Relaxed structures from a DFT study of H at the Σ19 (331)[1-10] symmetric tilt grain boundary in fcc Cu

They can include metastable forms and reference structures, such as a clean host or a free molecule. Learned potentials proposed many of the starting structures, and made any amorphous part.

A bicrystal and its third vector (Cu224H), relaxed in r2SCAN:
225
Lattice="10.1135 0 0.0001 5.0567 11.0209 0.0017 0.0003 0.0035 23.4106" pbc="T T T"
Cu 6.321 10.593 0.045
Cu 8.848 10.594 0.046
Cu 11.377 10.594 0.046
Cu 13.905 10.593 0.045
Cu 3.792 7.371 0.924
Cu 6.321 7.371 0.924
Cu 8.849 7.371 0.924
Cu 11.377 7.371 0.924
Cu 2.527 1.46 1.102
Cu 5.056 1.46 1.103
Cu 7.585 1.46 1.102
Cu 10.113 1.46 1.101
Cu 3.792 3.485 1.733
Cu 6.32 3.485 1.733
Cu 8.849 3.486 1.731
Cu 11.377 3.486 1.731
Cu 5.056 9.274 1.766
Cu 7.585 9.274 1.766
Cu 10.113 9.274 1.767
Cu 12.641 9.274 1.767
Cu 5.056 5.633 2.309
Cu 7.584 5.634 2.309
Cu 10.112 5.633 2.31
Cu 12.641 5.634 2.308
Cu 1.263 0.13 2.715
Cu 3.791 0.132 2.719
Cu 6.32 0.132 2.719
Cu 8.848 0.13 2.715
Cu 3.791 7.699 3.338
Cu 6.318 7.699 3.337
Cu 8.847 7.701 3.338
Cu 11.376 7.701 3.338
Cu 2.526 2.156 3.48
Cu 5.055 2.156 3.483
Cu 7.584 2.156 3.48
Cu 10.112 2.156 3.477
Cu 3.791 4.245 4.111
Cu 6.319 4.244 4.111
Cu 8.847 4.244 4.109
Cu 11.376 4.244 4.11
Cu 5.055 9.692 4.283
Cu 7.583 9.692 4.282
Cu 10.111 9.694 4.284
Cu 12.64 9.692 4.282
Cu 5.055 6.254 4.916
Cu 7.583 6.257 4.914
Cu 10.112 6.256 4.913
Cu 12.64 6.257 4.914
Cu 1.262 0.687 5.138
Cu 3.79 0.688 5.146
Cu 6.32 0.688 5.146
Cu 8.848 0.688 5.138
Cu 2.528 2.749 5.848
Cu 7.581 2.749 5.848
Cu 10.111 2.751 5.844
Cu 3.79 8.258 5.848
Cu 6.319 8.258 5.848
Cu 5.055 2.748 5.852
Cu 8.848 8.258 5.851
Cu 11.375 8.258 5.851
Cu 3.789 4.806 6.556
Cu 6.319 4.806 6.556
Cu 8.845 4.808 6.551
Cu 11.377 4.808 6.551
Cu 5.054 10.261 6.785
Cu 7.584 10.26 6.783
Cu 10.111 10.262 6.788
Cu 12.638 10.26 6.783
Cu 5.055 6.824 7.413
Cu 7.581 6.824 7.416
Cu 10.111 6.818 7.414
Cu 12.642 6.824 7.416
Cu 1.266 1.256 7.571
Cu 3.791 1.254 7.59
Cu 6.318 1.254 7.59
Cu 8.842 1.256 7.571
Cu 2.525 3.34 8.222
Cu 5.054 3.343 8.222
Cu 7.583 3.34 8.222
Cu 10.11 3.343 8.213
Cu 6.32 8.816 8.364
Cu 8.85 8.812 8.361
Cu 11.373 8.812 8.361
Cu 13.902 8.816 8.364
Cu 3.791 5.366 8.981
Cu 6.316 5.366 8.981
Cu 8.845 5.362 8.978
Cu 11.376 5.362 8.978
Cu 5.054 10.85 9.343
Cu 7.597 10.87 9.378
Cu 10.111 10.881 9.394
Cu 12.624 10.87 9.379
Cu 5.053 7.244 9.929
Cu 7.585 7.239 9.929
Cu 10.11 7.24 9.932
Cu 12.634 7.239 9.93
Cu 1.288 2.02 9.958
Cu 3.793 2.011 9.974
Cu 6.312 2.011 9.974
Cu 8.817 2.018 9.959
Cu 2.526 4.046 10.606
Cu 5.053 4.043 10.604
Cu 7.581 4.045 10.605
Cu 10.11 4.061 10.602
H 10.113 1.078 10.738
Cu 6.321 9.129 10.788
Cu 8.846 9.142 10.782
Cu 11.372 9.142 10.782
Cu 13.898 9.13 10.788
Cu 3.787 5.938 11.659
Cu 6.314 5.937 11.658
Cu 8.841 5.94 11.663
Cu 11.374 5.939 11.663
Cu 1.291 0.404 11.785
Cu 3.797 0.413 11.754
Cu 6.32 0.413 11.754
Cu 8.825 0.404 11.786
Cu 3.795 3.656 12.636
Cu 6.319 3.656 12.635
Cu 8.848 3.662 12.641
Cu 11.379 3.662 12.641
Cu 5.056 9.529 12.816
Cu 7.587 9.541 12.812
Cu 10.113 9.545 12.811
Cu 12.638 9.541 12.812
Cu 8.85 7.525 13.45
Cu 5.057 1.747 13.472
Cu 2.533 1.754 13.481
Cu 7.582 1.754 13.481
Cu 10.114 1.762 13.51
Cu 3.79 7.52 13.451
Cu 6.323 7.52 13.451
Cu 11.377 7.525 13.45
Cu 2.53 5.382 14.031
Cu 5.057 5.382 14.029
Cu 7.583 5.383 14.031
Cu 10.113 5.384 14.03
Cu 6.32 10.885 14.418
Cu 8.85 10.885 14.422
Cu 11.378 10.885 14.422
Cu 13.908 10.885 14.418
Cu 3.793 3.317 15.052
Cu 6.32 3.317 15.051
Cu 8.848 3.32 15.057
Cu 11.38 3.32 15.057
Cu 5.058 8.859 15.197
Cu 7.586 8.861 15.194
Cu 10.114 8.862 15.193
Cu 12.643 8.861 15.194
Cu 3.793 6.773 15.83
Cu 6.321 6.773 15.83
Cu 8.85 6.772 15.828
Cu 11.378 6.772 15.828
Cu 2.528 1.32 15.992
Cu 5.057 1.321 15.989
Cu 7.585 1.32 15.992
Cu 10.113 1.318 16.001
Cu 2.529 4.76 16.632
Cu 5.057 4.759 16.63
Cu 7.585 4.76 16.631
Cu 10.114 4.761 16.633
Cu 6.321 10.327 16.852
Cu 8.849 10.328 16.854
Cu 11.378 10.328 16.854
Cu 13.906 10.327 16.852
Cu 1.264 2.755 17.563
Cu 3.793 2.754 17.561
Cu 6.321 2.755 17.561
Cu 8.849 2.755 17.563
Cu 5.057 8.268 17.565
Cu 7.585 8.268 17.563
Cu 10.113 8.269 17.562
Cu 12.641 8.268 17.563
Cu 3.793 6.208 18.269
Cu 6.32 6.208 18.269
Cu 8.849 6.208 18.27
Cu 11.377 6.208 18.27
Cu 2.528 0.753 18.496
Cu 5.056 0.754 18.494
Cu 7.585 0.753 18.496
Cu 10.113 0.752 18.499
Cu 2.529 4.19 19.129
Cu 5.057 4.19 19.129
Cu 7.585 4.19 19.129
Cu 10.113 4.191 19.13
Cu 6.321 9.763 19.298
Cu 8.849 9.763 19.299
Cu 11.377 9.763 19.299
Cu 13.905 9.763 19.298
Cu 5.056 7.674 19.932
Cu 7.584 7.674 19.931
Cu 10.113 7.675 19.931
Cu 12.641 7.674 19.931
Cu 1.264 2.197 20.073
Cu 3.793 2.196 20.073
Cu 6.32 2.196 20.073
Cu 8.849 2.197 20.073
Cu 3.792 5.649 20.695
Cu 6.321 5.649 20.694
Cu 8.849 5.649 20.695
Cu 11.377 5.65 20.695
Cu 2.529 0.13 21.102
Cu 5.057 0.131 21.101
Cu 7.585 0.13 21.102
Cu 10.113 0.13 21.102
Cu 2.528 3.77 21.645
Cu 5.057 3.77 21.645
Cu 7.585 3.77 21.645
Cu 10.114 3.77 21.645
Cu 6.321 9.004 21.678
Cu 8.849 9.004 21.679
Cu 11.378 9.004 21.679
Cu 13.906 9.004 21.678
Cu 5.057 6.978 22.309
Cu 7.585 6.979 22.308
Cu 10.114 6.979 22.308
Cu 12.642 6.979 22.309
Cu 1.264 1.867 22.487
Cu 3.793 1.867 22.488
Cu 6.321 1.867 22.487
Cu 8.849 1.867 22.487
Cu 3.793 5.091 23.365
Cu 6.321 5.091 23.365
Cu 8.849 5.092 23.365
Cu 11.377 5.092 23.365

A bicrystal and its third vector (Cu56H), relaxed in r2SCAN:
57
Lattice="2.5284 0 0.0001 0 11.0209 0.0099 0.001 0.021 23.4741" pbc="T T T"
Cu 1.265 10.585 0.049
Cu 1.264 7.375 0.922
Cu 0 1.455 1.101
Cu 1.264 3.485 1.725
Cu 2.528 9.274 1.774
Cu 2.527 5.635 2.3
Cu 1.264 0.132 2.719
Cu 1.263 7.703 3.34
Cu 2.527 2.161 3.478
Cu 1.263 4.254 4.104
Cu 2.527 9.696 4.292
Cu 2.526 6.262 4.916
Cu 1.262 0.694 5.14
Cu 2.526 2.763 5.842
Cu 1.262 8.263 5.855
Cu 1.262 4.814 6.554
Cu 2.526 10.269 6.792
Cu 2.526 6.828 7.413
Cu 1.262 1.276 7.564
Cu 2.527 3.357 8.227
Cu 1.262 8.809 8.374
Cu 1.263 5.377 8.976
Cu 2.527 10.832 9.325
Cu 2.527 7.241 9.935
Cu 1.264 2.049 9.967
Cu 2.528 4.109 10.633
H 2.527 1.081 10.763
Cu 1.264 9.121 10.824
Cu 1.262 5.993 11.699
Cu 1.266 0.42 11.865
Cu 1.266 3.719 12.686
Cu 0.002 9.539 12.859
Cu 1.267 7.541 13.519
Cu 0.002 1.819 13.576
Cu 0.003 5.418 14.094
Cu 1.267 10.917 14.458
Cu 1.267 3.366 15.118
Cu 0.003 8.894 15.252
Cu 1.267 6.805 15.894
Cu 0.004 1.35 16.054
Cu 0.003 4.796 16.7
Cu 1.268 10.362 16.901
Cu 1.268 2.787 17.619
Cu 0.004 8.304 17.623
Cu 1.268 6.243 18.335
Cu 0.004 0.784 18.554
Cu 0.004 4.222 19.19
Cu 1.268 9.797 19.352
Cu 0.004 7.708 19.992
Cu 1.268 2.227 20.131
Cu 1.268 5.682 20.758
Cu 0.003 0.161 21.161
Cu 0.004 3.799 21.705
Cu 1.268 9.04 21.736
Cu 0.003 7.018 22.371
Cu 1.267 1.896 22.549
Cu 1.268 5.128 23.42
